crystal & symmetry & system & method & result \\
\hline
aluminium nitride & - & Hf$_{\mathrm{Al}}$-S$_{\mathrm{N}}$ associate, charge 0, spin 1, about C3v symmetry & DD-PBE0 on HSE06 geometries & net spin on all the Al atoms 0.51 electrons; net spin on all the Hf atoms 0.90 electrons; net spin on all the N atoms 0.41 electrons; net spin on all the S atoms 0.18 electrons \\
alpha-aluminum(III) oxide & No. 167 & Ge$_{\mathrm{Al}}$-La$_{\mathrm{Al}}$ associate, charge +2, spin 1/2, about C1 symmetry & DD-PBE0 on HSE06 geometries & net spin on all the Al atoms -0.02 electrons; net spin on all the Ge atoms 0.00 electrons; net spin on all the La atoms 0.03 electrons; net spin on all the O atoms 0.99 electrons \\